Calculated properties

## Fe2MnGe (P4/mmm)
r2SCAN results
crystallographic density D<sub>x</sub>: 8.09 g cm⁻³
E<sub>compound</sub> − E<sub>competing</sub> phases: 34 meV atom⁻¹
cohesive energy: 4.20 eV/atom
density of states at the Fermi level: 0.40 per eV per atom

## Mn<sub>6</sub>O<sub>6</sub>TeF<sub>6</sub> (R-3)
r2SCAN results
bulk modulus B: 111 GPa

## Cr<sub>6</sub>Ga<sub>2</sub>GeCN<sub>2</sub> (Cmcm)
PBEsol+DMFT at 600 K with a fixed double counting results
magnetic-ion contribution to the states at the poorer edge of the DMFT gap (0 if there is no gap or a wide band sets it): 0.00 %

## Na<sub>4</sub>Li<sub>7</sub>Cu<sub>3</sub>SnTe<sub>9</sub> (C222<sub>1</sub>)
r²SCAN, harmonic results
r2SCAN-calculated lowest optical vibrational frequency at Γ (minus sign for imaginary modes): 17 cm^-1
ω<sub>max</sub>(Γ) (r2SCAN, no LO-TO splitting): 385 cm^-1
lowest r2SCAN vibrational frequency among modes that double the unit cell (negative for an imaginary mode): 9 cm^-1
largest-magnitude imaginary frequency in the r2SCAN phonon spectrum (shown as negative, 0 if none): 0 cm^-1
max. phonon freq. (r2SCAN): 385 cm^-1
avg. phonon freq. (DFT, r2SCAN): 159 cm^-1